bare (110) face of molybdenum, reaction Mo(CO)6 → Mo(CO)5* + CO* at a full inhibitor layer of bis(dimethylamino)dimethylsilane (bound by SiMe2(NMe2)2 → SiC6H17N2* + ½ H2; 2.0 per nm²), 1.54 nm² cell; r2SCAN+rVV10 (remark: not checked against measurements; the inhibitors move aside, over an unknown barrier); reaction energy (from the separated reactants to the adsorbed products) -3.28 eV
Cl loss from SiHCl2* to give SiHCl* and Cl* on the Si-terminated (210) facet of TiSi (axis convention b < c < a); rev-vdW-DF2 (remark: not checked against measurements); reaction energy (each species adsorbed separately) -0.05 eV
short-circuited NbN(001)/Hf0.5Zr0.5O2(001)/NbN(001) heterostructure with Hf0.5Zr0.5O2 in the polar orthorhombic phase (Pca2_1), 8 cation planes thick, ordered alloy, rock-salt NbN strained to fit the film, abrupt single-domain model, polarization counted from cubic fluorite; RPBE on r2SCAN+rVV10 geometries (remark: the same calculation in HSE06 missed its lab check; the electrode is strained by up to 6.6%; the film became distorted at an interface); electron barrier (interface that the polarization points away from) 1.89 eV; electron barrier (interface that the polarization points toward) 1.16 eV; hole barrier (interface that the polarization points away from) 2.26 eV; hole barrier (interface that the polarization points toward) 2.99 eV
amorphous InGaZnO4, O atom (bonded to 2 In and 1 Ga; 3.42 Å from the defect) at an O vacancy holding two H (charge 0; as two H on metals; the missing O was bonded to 1 In and 2 Ga; nearest metals Ga at 2.0 Å, Ga at 2.0 Å, In at 2.4 Å, Zn at 2.9 Å and Zn at 3.0 Å); HSE06 on r2SCAN geometries (remark: such values missed their lab check; a learned potential made the glass); quadrupole coupling C_Q of ¹⁷O 4.14 MHz
a-Si3N4 slab terminated by NH2 (4.3 nm⁻²) and NH (4.3 nm⁻²), reaction N-H* + MoO2Cl2 → N-MoO2Cl* + HCl at a full inhibitor layer of 1,2,4-triazole (bound by triazole + NH2* → C2H2N3* + NH3; 3.4 per nm²), less one molecule per cell,, 1.16 nm² cell, gas at 10 Pa; transition-state theory on rev-vdW-DF2//r2SCAN+rVV10 (remark: not checked against measurements; its edge-sharing tetrahedra may be unusually reactive; one patch of a glass that a learned potential made; the slab has a lower form; with estimated vibrations); log10 of the net rate per site in s⁻¹, ignoring competing reactions (250 °C) -4.5; log10 of the net rate per site in s⁻¹, ignoring competing reactions (400 °C) -3.7; log10 of the net rate per site in s⁻¹, ignoring competing reactions (550 °C) -3.2
dried amorphous SiO2 with 1.4 × 10¹⁴ free OH/cm² and strained, exposed surface Si, reaction [C6H5N]H* + HfCl4 → [C6H5N]HfCl3* + HCl at a full inhibitor layer of aniline (bound by aniline → C6H6N* + H*; 1.4 per nm²), less one molecule per cell,, 1.45 nm² cell; HSE06-D3(BJ)//r2SCAN+rVV10 (remark: not checked against measurements; an unconfirmed saddle; one patch of a glass that a learned potential made; the slab has a lower form); transition-state energy (relative to the separated reactants) 0.33 eV; activation barrier (from the adsorbed state) 1.83 eV
gas-phase dissociative ionization e⁻ + ZnEt(NHMe) → Zn(NHMe) + C2H5⁺ + 2 e⁻; r2SCAN-D4//ωB97X-D3(BJ) (remark: not checked against measurements); thermochemical threshold energy at 0 K 11.00 eV
Si (silicon), In at a substitutional site neighboring F at an interstitial site, charge 0, C1 but nearly Cs symmetry; HSE06 at r2SCAN's lattice; bond length F-Si (at the defect, 64-site cell, one k-point) 1.648 Å
SiI2CH2CHCH2* on the Ni-terminated δ-Ni2Si(100) surface (axes b < a < c); rev-vdW-DF2; net Bader charge on the adsorbate -0.04 e; work function change on adsorption (one adsorbate per 1.05 nm²) -0.21 eV; highest harmonic wavenumber of the adsorbate 3092 cm-1
bixbyite In2O3 (Ia-3), Au migration by the interstitial mechanism, path: the lowest for long-range travel, charge +3; DFT (r2SCAN) (remark: not checked against measurements); lowest principal value of the saddle's elastic dipole less the ground state's orientation average (positive if it expands the crystal) -5.9 eV; middle principal value of the saddle's elastic dipole less the ground state's orientation average (positive if it expands the crystal) 2.5 eV; highest principal value of the saddle's elastic dipole less the ground state's orientation average (positive if it expands the crystal) 5.0 eV
amorphous multicomponent oxide with In, Ga and Zn cations in a mole ratio of 5:1:6, O atom (neighbours Zn at 1.89 Å (which has 3 O), Zn at 2.03 Å (4 O), Zn at 2.05 Å (4 O), In at 2.08 Å (5 O); 3.24 Å from the defect) at an O vacancy (charge +1; the missing O was bonded to 1 In, 1 Ga and 2 Zn; nearest metals Zn at 1.8 Å, Zn at 1.8 Å, In at 2.6 Å, Ga at 2.9 Å and Zn at 3.5 Å); LAK on r2SCAN geometries (remark: not checked against measurements; a learned potential made the glass; it may ionize in a larger cell; this form is never the stable one in HSE06); isotropic ¹⁷O hyperfine coupling -38.9 MHz; principal ¹⁷O hyperfine value (smallest in size) -33.3 MHz; principal ¹⁷O hyperfine value (middle in size) -33.4 MHz; principal ¹⁷O hyperfine value (largest in size) -50.2 MHz
reaction Ru(C2H5)Cp(CO)2* + O* → Ru(cyclo[CCHCHCHCH])(C2H5)(CO)2* + OH* on Ru(10-11); RPBE//rev-vdW-DF2 (remark: this method puts whole depositions too far uphill; a ligand is bound by another atom than usual; a pose with a barely broken bond is lower); reaction energy (each species adsorbed separately) -0.49 eV
gaseous MoCl2I⁻, quintet, anion of: dichloroiodomolybdenum; ωB97X-D3(BJ); Hirshfeld charge on the Mo atom 0.26 e; Hirshfeld charge on each Cl atom -0.43 e; Hirshfeld charge on the I atom -0.40 e; Hirshfeld spin population on the Mo atom 3.57; Hirshfeld spin population on each Cl atom 0.14; Hirshfeld spin population on the I atom 0.15
(100) HfF4 surface, ligand transfer F* + Al(CH3)3 → CH3* + AlF(CH3)2, which hands CH3 to a top Hf atom (originally bonded to 6 F), 1.52 nm² cell; transition-state theory on r2SCAN+rVV10 (remark: this method missed its lab check on barriers; a higher saddle may lie on the way; the products lie above the transition state); log10 of the rate constant of crossing the barrier in s⁻¹ (from the adsorbed state, 150 °C) 10.8; log10 of the rate constant of crossing the barrier in s⁻¹ (from the adsorbed state, 250 °C) 11.2; log10 of the rate constant of crossing the barrier in s⁻¹ (from the adsorbed state, 350 °C) 11.4
a-Ga-Zn-O (cation ratio Ga:Zn = 1:1), Zn atom (with a share of the trapped electrons; neighbours O at 1.99, 2.00 and 2.08 Å; nearest metal Ga at 2.39 Å; 1.59 Å from the defect) at an O vacancy (charge 0; the missing O was bonded to 1 Ga and 2 Zn; nearest metals Ga at 1.4 Å, Zn at 1.6 Å, Zn at 2.2 Å, Ga at 3.1 Å and Ga at 3.5 Å); DFT (r2SCAN) (remark: not checked against measurements; a learned potential made the glass; with the core hole its sign may differ); initial-state Zn 1s binding-energy shift (relative to its element's mean in the defect-free film) 0.41 eV; initial-state Zn 1s binding-energy shift (relative to the same atom without the defect) 0.73 eV
isolated neutral Na–Tl atom pair, lowest electronic state found, relative to the separate atoms; scalar-relativistic CCSD(T) (remark: not checked against measurements); interaction energy (0.5 Å apart) 1361.7 eV
the gas-phase reaction HCl + SiH(NH2)3 → H2 + SiCl(NH2)3, second reactant: a molecular model of a hydride on nitride; surface modeled: silicon nitride; PW6B95-D3(BJ)//ωB97X-D3(BJ) (remark: not checked against measurements); activation enthalpy at 298 K (from separated reactants, singlet path) 79.6 kJ/mol
bare monoclinic HfO2(-111), O atom (bonded to H and C, and to Hf of the surface) of intact adsorbed acetic acid, coverage 0.76 per nm²; PBEsol ΔSCF on r2SCAN+rVV10 geometries (remark: not checked against measurements; at best metastable, as a reacted form is lower); core-level O 1s binding-energy shift (relative to O bonded to H and C in gaseous AcOH) -2.03 eV
Cu (copper) (No. 225), Hf diffusion by exchange with a vacancy, on Cu's site, paired with a vacancy of Cu; DFT (r2SCAN); Bader charge of Hf (in the lowest state) 1.61 e; magnetic moment of Hf (in the lowest state) 0.0 μB; relaxation volume (in the lowest state) 5.8 Å³; shortest Hf-Cu distance (in the lowest state) 2.56 Å
a-In-Zn-O (cation ratio In:Zn = 1:2), In atom (neighbours O at 2.17, 2.19, 2.20, 2.21, 2.23 and 2.32 Å; nearest metal Zn at 3.09 Å; 6.02 Å from the defect) at an O vacancy (charge +1; the missing O was bonded to 1 In and 3 Zn; nearest metals In at 2.2 Å, Zn at 2.4 Å, Zn at 2.5 Å, Zn at 2.6 Å and Zn at 3.3 Å); HSE06 on r2SCAN geometries (remark: not checked against measurements; a learned potential made the glass; the structure isn't a minimum in HSE06; it may ionize in a larger cell; this method's Ga and In couplings were 30 to 70% too small in two measured radicals; the isotropic part lacks core polarization; this form is never the stable one in HSE06); isotropic ¹¹⁵In hyperfine coupling 25.4 MHz; principal ¹¹⁵In hyperfine value (smallest in size) 24.4 MHz; principal ¹¹⁵In hyperfine value (middle in size) 24.4 MHz; principal ¹¹⁵In hyperfine value (largest in size) 27.5 MHz
gaseous SiCl2(OiPr), name: dichloro(isopropoxo)silicon; ωB97M-V//ωB97X-D3(BJ); Si 3p share of the orbital emptied by vertical ionization 30 %; Si 3s share of the orbital emptied by vertical ionization 26 %; Cl 3p share of the orbital emptied by vertical ionization 25 %; O 2p share of the orbital emptied by vertical ionization 11 %; share of the orbital emptied by vertical ionization that lies outside the free atoms' occupied shells 6 %; root-mean-square radius of the orbital emptied by vertical ionization 1.8 Å
Cs (Fm-3m), r2SCAN structure; r2SCAN + spin-orbit coupling + Boltzmann transport with a constant relaxation time (remark: the same calculation in r2SCAN missed its lab check on Hall coefficients for a constant mean free path); ordinary weak-field Hall coefficient at 295 K (negative if electron-like) -7.45 ×10⁻¹⁰ m³/C
gaseous Ga(NH3), name: amminegallium; binary-encounter-Bethe (BEB) theory on Hartree-Fock orbitals with an ωB97M-V threshold (remark: not checked against measurements); total electron-impact ionization cross section at 50 eV 8.04 Å²; total electron-impact ionization cross section at 70 eV 7.89 Å²; total electron-impact ionization cross section at 100 eV 7.30 Å²; total electron-impact ionization cross section at 200 eV 5.60 Å²; total electron-impact ionization cross section at 500 eV 3.36 Å²; total electron-impact ionization cross section at 1000 eV 2.10 Å²
amorphous Al2O3 surface with an OH density of 7.2 nm⁻², full inhibitor layer of hexamethyldisilazane (bound by SiMe3(NHSiMe3) + H* → SiC3H9* + SiC3H11N), 1.11 nm² cell, 2.7 molecules per nm²; rev-vdW-DF2//r2SCAN+rVV10 (remark: r2SCAN+rVV10 missed its lab check on layers' densities and losses; one patch of a glass that a learned potential made; the slab has a lower form; this layer may not form); mean reaction energy per molecule -0.79 eV; reaction energy of putting back the most weakly held molecule -0.69 eV